Simulation summary

## Au(111) surface, no adsorbates or surface termination groups, reaction AlMe3 → AlMe2* + Me* (dissociative adsorption), surface cell area 1.16 nm²
r2SCAN+rVV10 results
Al-C distance at the transition state (a bond that the reaction breaks): 2.88 Å
lower bound on the transition state's imaginary frequency: 69 cm-1